First-principles data

When an N atom (in C6H16HfN2; bonded to 2 C and Hf) of reacted Hf(NEtMe)4 (split into C6H16HfN2 (on O and Si) and 2 × C3H8N (on Si)) on dried amorphous SiO2, with strained, exposed Si and 1.4 free OH per nm² (coverage 0.69 per nm²) is calculated with HSE06 ΔSCF on r2SCAN+rVV10 geometries (remark: not checked against measurements; one small patch, and a learned potential made the glass; the surface is metastable, as it has a lower form; other products may be lower), the N 1s core-level shift relative to N bonded to 2 C and one Hf in gas-phase Hf(NEtMe)4 is 0.46 eV. When gaseous NbH2 (name: niobium dihydride) is calculated with binary-encounter-Bethe (BEB) theory on Hartree-Fock orbitals with an ωB97M-V threshold (remark: not checked against measurements; its ionization threshold is unsure; Hartree-Fock's electronic state may differ from DFT's), the peak value of the total electron ionisation cross-section Q_ion is 7.01 Å² and the electron impact energy at maximum σ_ion is 57 eV. We ran ωB97M-V/C-PCM//B3LYP-D4 on the aqueous oxidation of the Si-Si bond of SiH-Si under the dimer of a nine-atom cage cut from Si(100) and capped with H (a cluster model of silicon) by HO2⁻ (3 further explicit waters, etchant at 1 mol/L, an alternative to the lowest path found, multistep oxidation) (remark: this method missed its lab check) and found that its overall free-energy barrier ΔG‡ (25 °C, largest climb from the reactants or any earlier minimum) is 42.0 kJ/mol. When the fcc Rh Σ7(321)[-111] symmetric tilt GB with Cu solute (solute coverage of 1.23 nm⁻²) is calculated with RPBE (remark: the same calculation in r2SCAN missed its lab check), the segregation energy at the most favorable segregation site, referenced to the lowest-energy bulk Rh site (negative means segregation is favorable) is -0.18 eV. When the (11-20)-plane 180° domain wall of wz-Zn0.750Ca0.250O (armchair-type inversion domain boundary, one disorder realization with 240 sites) is calculated with r2SCAN+rVV10 (remark: not checked against measurements), the DW energy is 162 mJ/m² and the average barrier to domain-wall displacement by one step with the wall constrained to stay planar is 84 mJ/m². We ran r2SCAN+rVV10//rev-vdW-DF2 on CH3CH2CH2CH3/NiSi(111) with mixed Ni/Si termination (remark: the same calculation in rev-vdW-DF2 missed its lab check) and found that its energy of adsorption (negative = exothermic) is -0.44 eV and its E_form using CH4 gas and H2 gas as references is 1.78 eV. When an In atom (neighbours O at 2.11, 2.11, 2.12 and 2.17 Å; nearest metal Zn at 3.06 Å; 2.14 Å from the defect) at an O vacancy (charge +1; the missing O was bonded to 2 In, 1 Ga and 1 Zn; nearest metals In at 2.1 Å, In at 2.2 Å, Ga at 2.4 Å, Zn at 2.5 Å and In at 3.2 Å) in amorphous InGaZnO4 is calculated with DFT-r2SCAN (remark: not checked against measurements; a learned potential made the glass; this method's Ga and In couplings were 30 to 70% too small in two measured radicals; the isotropic part lacks core polarization; this form is never the stable one in HSE06), the isotropic part of the ¹¹⁵In hyperfine tensor is 1323 MHz, the ¹¹⁵In hyperfine coupling tensor principal component (smallest in magnitude) is 1275 MHz, the principal hyperfine parameter Aii of ¹¹⁵In (second largest in magnitude) is 1280 MHz and the largest-magnitude eigenvalue of the In-115 hyperfine matrix is 1416 MHz. We ran DFT-r2SCAN on a stack of orthorhombic Hf0.5Zr0.5O2 between TiN(111) electrodes with 5.6 more O per nm² (remark: one small model of the interface) and found that its areal density of electrons transferred to the electrode (Bader) is -9.83 per nm². When an In atom (neighbours O at 2.10, 2.16, 2.19, 2.20 and 2.23 Å; nearest metal Zn at 2.95 Å; 2.63 Å from the defect) at an O vacancy holding one H (charge 0; as H on metal; the missing O was bonded to 1 In and 3 Zn; nearest metals In at 1.9 Å, Zn at 1.9 Å, In at 2.4 Å, In at 2.6 Å and Zn at 3.2 Å) in amorphous InZnO_x (In/Zn = 1/2) is calculated with HSE06 on r2SCAN geometries (remark: not checked against measurements; a learned potential made the glass; it may ionize in a larger cell; this method's Ga and In couplings were 30 to 70% too small in two measured radicals; the isotropic part lacks core polarization; this form is never the stable one in HSE06), the isotropic part of the ¹¹⁵In hyperfine tensor is 51.8 MHz, the ¹¹⁵In hyperfine coupling tensor principal component (smallest in magnitude) is 48.1 MHz, the principal hyperfine parameter Aii of ¹¹⁵In (second largest in magnitude) is 48.7 MHz and the largest-magnitude eigenvalue of the In-115 hyperfine matrix is 58.6 MHz. When a Fe dopant on a Si site in zinc-blende Si0.5Ge0.5 [F-43m] (ordered alloy, total magnetic moment 5 μB for q = -1 and 4 μB for q = -2) is calculated with HISS (remark: such values missed their lab check), the free-to-bound emission linewidth at 0 K (electron capture in charge state -1) is 0.07 eV and the FWHM at 0 K of the luminescence from hole capture by a centre of charge -2 is 0.07 eV. When the gas-phase reaction Ir(hfac)(CO)2 → Ir(CO)2 + hfac (hfac: hexafluoroacetylacetonate) is calculated with ωB97M(2)//PBE0-D3(BJ) (remark: not checked against measurements; spin-orbit coupling is treated only roughly), the reaction enthalpy ΔrH at T = 298 K is 472.2 kJ/mol. We ran PBEsol ΔSCF on r2SCAN+rVV10 geometries on a surface Hf atom (bonded to 6 O, and to O of the adsorbate; 1.3 Å below the adsorbate-free surface's top heavy atom; one of 2 alike) beside reacted acetylacetone (enol) (split into C5H7O2 (on Hf) and H (on O)) on clean (-111)-oriented monoclinic HfO2 surface (adsorbed at an areal density of 0.76/nm²) (remark: its lab check passed, but had no case like this; other products may be lower; less sure for a transition metal in a compound) and found that its Hf 4f7/2 binding energy shift relative to the substrate peak is 0.08 eV. We ran DFT-HSE06 on the Zr vacancy in ordered Hf0.5Zr0.5O2 [Pc] (polar orthorhombic phase, Hf and Zr in alternate (001) planes, charge -3, spin 1/2, about C1 symmetry, nucleus: O with 2 Hf at 2.16 to 2.28 Å, 2 Zr at 2.17 to 2.28 Å and 1 O at 2.20 Å, 2.2 Å from the atom with the most spin) (remark: this charge is never the stable one) and found that its oxygen-17 hyperfine interaction tensor eigenvalue closest to zero is -24.1 MHz, its ¹⁷O A-tensor eigenvalue of intermediate magnitude is -24.2 MHz, its ¹⁷O principal hyperfine coupling constant (largest in magnitude) is -111 MHz and its core spin-polarisation contribution to A_iso(¹⁷O) is 24.3 MHz. When the gas-phase dissociative electron attachment e⁻ + Al(iPr)Cl → AlCl + iPr⁻ is calculated with ωB97M-V//ωB97X-D3(BJ) (remark: not checked against measurements), the thermochemical threshold Eth(0 K) is 1.20 eV. When the reaction of HCl with the tin silicate model compound Sn(OH)3-OSi(OH)3 to break the Sn–O bond under aqueous conditions (1 M pre-complexed etchant, +3 explicit H2O, new metal-ligand bond forms first) is calculated with ωB97M-V/C-PCM//B3LYP-D4 (remark: this method missed its lab check; includes the metal's uptake of water; the metal may hold too few waters; forms with a further bridge, which can be much lower, were left out), the ΔG(separated reactants → reactant complex) at 25 °C is -77.1 kJ/mol, the free energy of the Sn–Cl bond-forming transition state TS1 relative to the isolated reactants at 25 °C is -39.2 kJ/mol, the Gibbs free energy at 25 °C of intermediate Int1 (after the metal binds a new ligand other than water, before bond cleavage) referenced to the infinitely separated reactants is -102.6 kJ/mol, the free energy at 25 °C of the second activated complex (2 hydrogen transfers) relative to the sum of the individual reactant free energies is -61.0 kJ/mol, the free energy of intermediate 2, with the bond unbroken and a new non-aqua ligand on the metal centre, relative to the isolated reactants at 25 °C is -68.6 kJ/mol and the ΔG(TS3, Sn–O cleavage) vs. separated reactants at 25 °C is -44.5 kJ/mol. We ran ωB97M-V//ωB97X-D3(BJ) on the gas-phase DEA reaction TiCl(OH)3 + e⁻ → Ti(OH)3⁻ + Cl (remark: not checked against measurements) and found that its thermochemical threshold Eth(0 K) is 3.88 eV. We ran harmonic transition-state theory on r2SCAN+rVV10//rev-vdW-DF2 on CHCCHCC(a) → CCHCC(a) + CH(a) on the ruthenium (0001) surface (remark: the same calculation in rev-vdW-DF2 missed its lab check on barriers) and found that its log10 k_fwd (s⁻¹) at 200 °C is 0.6, its log10 k_fwd (s⁻¹) at 300 °C is 2.8, its log10 k_fwd (s⁻¹) at 400 °C is 4.4 and its log10 of the reverse rate coefficient in s⁻¹ per surface site at 300 °C, for unit coverages of the reacting species is 2.1. When h-BN-like ZnO with 4.17% Sr substitution on the cation sublattice, layers constrained to be planar (0 GPa, Zn46Sr2O48 quasirandom supercell, single configuration) is calculated with DFT-r2SCAN (remark: not checked against measurements), the lattice parameter a is 3.446 Å and the c-axis lattice constant is 4.523 Å. We ran PBEsol + Kubo-Greenwood on randomly placed interstitial C atoms in Co (cobalt) [P63/mmc] (defect-to-lattice-site ratio 12.0:100, initial spin moments aligned parallel, no thermal displacements, directional average, majority and minority spin channels as parallel resistors) (remark: not checked against measurements; spin mixing could raise it; functionals differ widely on it) and found that its residual electrical resistivity is 46.6 μΩ·cm and its concentration-normalised residual resistivity of the defects is 3.9 μΩ cm per % of sites. We ran r2SCAN-D4//PBE0-D3(BJ) on the gas-phase reaction ZrCp(OtBu)3 → ZrCp(OH)(OtBu)2 + Me2C=CH2 (remark: not checked against measurements) and found that its reaction enthalpy ΔHr at T = 298 K is 76.0 kJ/mol. When electron-impact dissociative attachment of SiOI2 gas forming SiOI and I⁻ is calculated with ωB97M-V//ωB97X-D3(BJ) (remark: not checked against measurements), the thermochemical threshold Eth(0 K) is -0.31 eV. We ran PBEsol ΔSCF on HSE06 geometries on a Si atom (bonded to 3 Si at 2.33 to 2.36 Å; 0.0 Å from the defect's centre; 0.4 Å into the Si from the Si/SiO2 interface at the channel's upper face) at a Si dangling bond (backed by three Si, a centre of the Pb family) (charge -1; 0.4 Å into the Si from the Si/SiO2 interface at the channel's upper face) in a stack of Si(110)/SiO2/HfO2 stack (remark: atoms' shifts narrowly missed their lab check; one small model of the interface; the frozen core made Si's shifts 12% too large in test molecules) and found that its ΔEB(Si 2p) relative to the same atom in the defect-free system is -1.21 eV, its initial-state contribution to the Si 2p core-level shift relative to the same atom without the defect is -0.95 eV and its Si 2p ΔBE, final-state part (with defect minus without, same atom) is -0.26 eV. We ran r2SCAN + T-matrix and Boltzmann transport on a Zr dopant on a Si site in zinc-blende silicon carbide (charge state q = 0) (remark: this method missed its lab check; may not be converged in the phonon mesh) and found that its n_defect for a 10% reduction in κL at 300 K is 1.9e+18 cm^-3 and its n_defect for a 50% reduction in κL at 300 K is 5.7e+19 cm^-3. When the Mo–La pair (neutral atoms, isolated) (lowest-lying state found, measured from the free-atom dissociation limit) is calculated with scalar-relativistic LDA (remark: not checked against measurements), the energy relative to the separated atoms at R = 0.35 Å is 8819.4 eV, the energy relative to the separated atoms at R = 0.4 Å is 6070.7 eV, the energy relative to the separated atoms at R = 0.45 Å is 4365.2 eV, the energy relative to the separated atoms at R = 0.5 Å is 3226.1 eV, the energy relative to the separated atoms at R = 0.6 Å is 1824.0 eV and the energy relative to the separated atoms at R = 0.7 Å is 1048.1 eV. We ran ωB97M-V//ωB97X-D3(BJ) on the gas-phase dissociation MnCp(OH)⁻ → Mn(OH) + Cp⁻ (remark: not checked against measurements) and found that its dissociation energy D_0 is 1.95 eV. When the reaction of the F⁻ anion with GeH(GeH3)(SiH3)–SiH3 (model compound for SiGe) that cleaves the Ge–Si linkage in water (1 M etchant, +3 explicit H2O, direct reaction, no adduct formed) is calculated with ωB97M-V/SMD//B3LYP-D4 (remark: this method missed its lab check; no saddle was found, so a constrained structure stands in for it), the TS1 Gibbs energy minus the sum of the isolated reactant Gibbs energies (Ge-F formation, Ge-Si scission, T = 25 °C) is 168.3 kJ/mol and the free energy of the second transition state (formation of the Ge–O bond) relative to the isolated reactants at 25 °C is 173.4 kJ/mol. When the clean GaN(10-10) surface with an adsorbed Ru_4 cluster (most stable 3D or vertical isomer) is calculated with r2SCAN+rVV10, the minimum Ru-Ru interatomic distance in the cluster is 2.24 Å, the closest contact with a surface N atom is 2.16 Å, the net Bader charge of the cluster is 0.47 e, the net spin magnetisation of the cluster by Hirshfeld partitioning is 6.1 Bohr magnetons and the cluster–support adhesion energy, E_adh (gas-phase cluster fixed in the adsorbed geometry as reference, positive for binding) is 7.29 eV. We ran B2GP-PLYP-D3(BJ)//ωB97X-D3(BJ) on gaseous HfCp2Br2 (name: dibromobis(cyclopentadienyl)hafnium) (remark: not checked against measurements) and found that its vertical ionization energy is 8.39 eV, its adiabatic ionization potential is 8.23 eV, its EA (vertical) is 0.30 eV, its EA_ad is 0.72 eV and its negative-ion vertical detachment energy is 0.98 eV. We ran HSE06 on r2SCAN geometries on an O atom (bonded to 1 In and 3 Zn; 2.60 Å from the defect) at an O vacancy holding one H (charge +1; as H on metal; the missing O was bonded to 1 In, 2 Ga and 1 Zn; nearest metals Ga at 1.8 Å, Ga at 2.1 Å, In at 2.2 Å, Zn at 2.4 Å and Zn at 3.6 Å) in amorphous In-Ga-Zn-O (In:Ga:Zn = 1:2:1) (remark: such values missed their lab check; a learned potential made the glass; the sign means little, as η is near 1) and found that its ¹⁷O quadrupolar coupling constant C_Q is -0.85 MHz. We ran DFT-r2SCAN on A15 Mo3Al [Pm-3n] (remark: not checked against measurements) and found that its open Fermi surface sheets as a percentage of total Fermi surface area is 82 % and its Se,closed/SFS (area ratio, closed electron pockets to total Fermi surface) is 18 %. We ran r2SCAN on r2SCAN+rVV10 geometries on the reaction Zr-O + HF → Zr-F + H-O of one molecule with one Zr-O bond in a-Zr2Al2O7 (single 2.12 Å bond chosen for low ETS, 6 O around the attacked Zr, 2 Al and 1 Zr around the leaving O, whose other bonds make 108° and 130° with this one) (remark: the same calculation in r2SCAN+rVV10 missed its lab check on reaction energies; a learned potential made the glass; other bonds change too; the search is unsure in glasses with a metal; the molecule falls apart with no barrier; the attacked bond doesn't fully break) and found that its energy of the product minus that of the free molecule plus the empty glass is -0.82 eV. When SiH3Br/C49-TiSi2(021) (Si-terminated, a < c < b) is calculated with detailed balance with unit sticking on optB88-vdW//rev-vdW-DF2 (remark: the same calculation in rev-vdW-DF2 missed its lab check on binding energies; some starts fell apart, so it may be short-lived), the log₁₀ of the desorption rate coefficient in s⁻¹ at 200 °C is 13.0, the log₁₀ of the desorption rate coefficient in s⁻¹ at 300 °C is 13.5 and the log₁₀ of the desorption rate coefficient in s⁻¹ at 400 °C is 13.8.